DFT results

## Ni-Au-Zn-Ga compound Ni₂Au₃Zn₂Ga (space group P4/mmm)
r2SCAN meta-GGA results
ρ: 13.30 g/cm³
decomposition energy (negative if stable): 29 meV/atom
cohesive energy of the solid: 3.39 eV per atom
N(EF): 0.37 per eV per atom

## HfTaN₃ (hafnium tantalum nitride) (space group Ibca)
r2SCAN meta-GGA results
magnetization M: 0.00 μB/atom

## Ca₃SbN (space group P6₃/mmc), (112̄3) slab
r2SCAN meta-GGA results
remark: may be polar
γ_surf: 1.09 J/m²

## Ba₄IrO₇ (barium iridium oxide) (space group P1̄)
r2SCAN meta-GGA results
ΔHf: -2.30 eV per atom

## NiCuSb₂ (nickel copper antimonide) (space group Pnnm), (120) slab, NM calculation
r2SCAN meta-GGA results
γ_surf: 0.63 J/m²

## Ag₂ZnSnTe₂S₂ (space group Fmm2), (001) slab
r²SCAN+rVV10 results
γ_surf: 0.48 J/m²

## BaSrZrNbO₆ (space group F4̄3m)
r2SCAN meta-GGA results
rigidity modulus: 92 GPa
Young's modulus: 235 GPa

## KPaO₃ (potassium protactinium oxide) (space group Pm3̄m)
r²SCAN+rVV10 results
calculated minimum direct band gap: 3.71 eV

## Rh2BiSb (space group Pmn21), (101) surface
r2SCAN meta-GGA results
non-dissociative H₂ adsorption energy with the r2SCAN functional: -0.18 eV

## Li₄C₃ (lithium carbide) (space group C2/m)
HSE06 hybrid DFT results
calculated minimum direct band gap: 2.45 eV

## W2FeB2 (space group Immm)
r2SCAN meta-GGA results
remark: the magnetic order is undecided
largest site-resolved magnetic moment: 1.61 Bohr magnetons
Js: 0.35 T
magnitude of the spin polarisation of the Fermi-level density of states: 16 %
energetic preference for ferromagnetism over the lowest-lying alternative ordering: -2 meV per magnetic atom

## AuAlF₈ (gold aluminum fluoride) (space group P2₁)
HSE06 hybrid DFT results
calculated minimum direct band gap: 3.69 eV

## Ca₁₈Mg₅PtO₂₄ (calcium magnesium platinum oxide) (space group P1), (012) slab
r2SCAN meta-GGA results
γ_surf: 0.84 J/m²

## BaTm₂O₄ (barium thulium oxide) (space group P6̄), hydrogen interstitial
the study of a defect (r²SCAN, against HSE06's band edges) results
formation energy of the defect with the Fermi level at mid-gap, under growth conditions that favour it: 0.34 eV

## MoMn2FeSn8 (space group P422)
r2SCAN meta-GGA results
largest site-resolved magnetic moment: 3.77 Bohr magnetons
Js: 0.43 T
magnitude of the spin polarisation of the Fermi-level density of states: 24 %
energetic preference for ferromagnetism over the lowest-lying alternative ordering: 6 meV per magnetic atom

## RbLa₂ThSb₂Te₂ (space group R3̄m)
r²SCAN+rVV10 results
surface energy of the most stable facet and termination: 0.49 J/m²

## rhodium sulfate (space group R3̄)
r²SCAN+rVV10 results
ρ: 3.95 g/cm³
decomposition energy (negative if stable): -126 meV/atom
cohesive energy of the solid: 4.47 eV per atom
experiment: density 3.94 g/cm³

## AlSnF₇ (aluminum tin fluoride) (space group Imma)
r2SCAN meta-GGA results
incompressibility: 38 GPa

## Rh2O3(II)-type gallium oxide
G₀W₀@r²SCAN (with r²SCAN's spin-orbit coupling added) results
calculated direct bandgap Eg,dir (G0W0 with SOC): 5.00 eV
calculated minimum direct gap minus fundamental gap from G0W0 with spin-orbit coupling: 0.19 eV

## Y-Sc-Ga compound YScGa₄ (space group Imm2)
r2SCAN meta-GGA results
magnetization M: 0.00 μB/atom

## chalcopyrite lithium gallium telluride, substitutional zinc on the gallium site
r²SCAN, against HSE06's band edges results
remark: with a trapped carrier that spread in a larger cell
energy of the defect's acceptor level (E_VBM = 0): 0.35 eV
trap depth of the deepest defect level, relative to the nearest band edge: 0.35 eV

## TiSeS (space group P3̄m1)
r²SCAN+rVV10 results
ΔHf: -1.41 eV per atom

## Sr₃B₂N₄ (space group Pm3̄m), neutral nitrogen monovacancy
r2SCAN meta-GGA results
remark: unsure
net magnetic moment of the vacancy supercell relative to the pristine supercell: 0.00 Bohr magnetons

## InGaAs2 (space group Pna21)
HSE06 hybrid DFT results
calculated minimum direct band gap: 0.90 eV
experiment: Ga0.5In0.5As (alloy, F-43m): band gap 0.81 eV

## ordered Mg₀.₂₅Cd₀.₂₅Zn₀.₅BeTe₂ (space group P1)
r2SCAN meta-GGA results
magnetization M: 0.00 μB/atom

## Pb7LaGdTh7Cl48 (space group P1)
r²SCAN+rVV10 results
ρ: 4.68 g/cm³
decomposition energy (negative if stable): 64 meV/atom
cohesive energy of the solid: 4.33 eV per atom

## Ba-Pt-Zn compound Ba₃Pt₄Zn₄ (space group I4̄3m)
r2SCAN meta-GGA results
volume per atom: 22.9 Å3/atom

## Li₃Ta₃B₈ (lithium tantalum boride) (space group R3̄m)
r2SCAN meta-GGA results
volume per atom: 10.8 Å3/atom

## TaPd2 (space group Immm), neutral Pd vacancy, Pd-rich
DFT-LDA results
defect formation energy: 2.67 eV

## Mo-Pd-In compound Mo₃Pd₂₅In₄ (space group Pm3̄m)
r2SCAN meta-GGA results
incompressibility: 186 GPa

## Hg11Cd15Te20Se6 (space group R3m), interstitial Ag
r²SCAN+rVV10 results
partial atomic volume of a single added Ag atom: 45.0 Å3
M_tot(host cell + one Ag atom) − M_tot(host cell): 0.00 Bohr magnetons

## ordered RhIn₀.₅Ga₀.₅ (space group Fm3̄m), (331) slab
r²SCAN+rVV10 results
E_vac − EF: 4.70 eV